{"formula": "bare monoclinic HfO2(-111)", "case": "surface Hf atom (bonded to 6 O, and to Co of the adsorbate; 1.1 Å below the adsorbate-free surface's top heavy atom) beside intact adsorbed CoCp(CO)2, coverage 0.76 per nm²", "xc": "r²SCAN ΔSCF on r²SCAN+rVV10 geometries", "remark": "its lab check passed, but had no case like this; its calibration, in a metal, may not carry over; less sure, as electrons probably drifted into a level that the hole pulls down; less sure for a transition metal in a compound", "binding energy Eb of the hafnium 4f7/2 level with respect to the vacuum level of the surface without adsorbates (calibrated to one measured line) [eV]": 21.57}